Computed values

With HSE06, we obtain for SnCdCu2S3Se (Cm) (Cm-ordered, unlike-pair fraction 50%) a calculated bandgap energy of 0.00 eV.